First-principles data

compound  system  theory  remark  dissolution energy at the most favourable site (referenced to the free gas, negative for binding, 5-cell median) [eV]
amorphous SiO2 of ordinary density, built by bond switching  one CO molecule  rev-vdW-DF2 on r²SCAN+rVV10 geometries  not checked against measurements; the glass is a bond-switching model  -0.27